Calculated properties

At the r2SCAN level, Ca/MgS(3 ML)/GaAs(110) shows a Schottky barrier height for electrons of 0.325 eV. At the r2SCAN level, 4H-SiC with aluminum doping of 10^20.7 cm⁻³ for a growth temperature of 2200 °C and an anion share of 0.7 shows a log₁₀ of the valence-band hole concentration in cm⁻³ of 20.70 and a supersaturation (μ − μ_sat) of 0.0929 eV.